- B4C2CaSc (Immm): DFT (r2SCAN) magnetization M 0.00 μB/atom
- AgLiO6V2 (R3): r2SCAN+D4 magnetization M 0.00 μB/atom
- Li2S3Y2 (R-3m): DFT-PBEsol magnetization M 0.00 μB/atom
- AcN (actinium nitride) (P63mc): hybrid DFT (HSE06) magnetization M 0.00 μB/atom
- Ta3Mo3BeSn2 (P-62m): DFT (r2SCAN) magnetization M 0.00 μB/atom
- Li2CrO4 (lithium chromate) (R-3): DFT (r2SCAN) magnetization M 0.00 μB/atom
- RaAcTl2 (P4/mmm): DFT (r2SCAN) magnetization M 0.00 μB/atom
- KCl3 (potassium trichloride) (P21): r2SCAN+rVV10 magnetization M 0.00 μB/atom
- CaO8Rb2Sn3 (R-3m): DFT (r2SCAN) magnetization M 0.00 μB/atom
- K2ZnOS (Fmmm): DFT (r2SCAN) magnetization M 0.00 μB/atom
- KN3Ni3Sr2 (Pmmm): DFT (r2SCAN) magnetization M 0.00 μB/atom
- Ru3Sc7Zr10 (P1): DFT (r2SCAN) magnetization M 0.00 μB/atom
- Pt2Sc5 (C2/c): DFT-PBE magnetization M 0.00 μB/atom
- BiCsPb (Imm2): r2SCAN+rVV10 magnetization M 0.00 μB/atom
- Rb3BP2 (Immm): r2SCAN+rVV10 magnetization M 0.00 μB/atom
- copper(I) bromide-IV: r2SCAN+D4 magnetization M 0.00 μB/atom
- FO2RbSe (Cmc21): DFT (r2SCAN) magnetization M 0.00 μB/atom
- GeI4K2 (Pba2): DFT-PBE magnetization M 0.00 μB/atom
- Ba2BiS4Tl (C2/m): r2SCAN+rVV10 magnetization M 0.00 μB/atom
- CuIn3Se6Tl2 (R3m): r2SCANh magnetization M 0.00 μB/atom
- CF2Li4N2 (Pmna): hybrid DFT (HSE06) magnetization M 0.00 μB/atom
- NiO2 (nickel dioxide) (Pnnm): DFT (r2SCAN) magnetization M 0.00 μB/atom
- Br2InK (Pmmn): vdW-DF-cx magnetization M 0.00 μB/atom
- In3Rh2Ti3 (P-62m): DFT (r2SCAN) magnetization M 0.00 μB/atom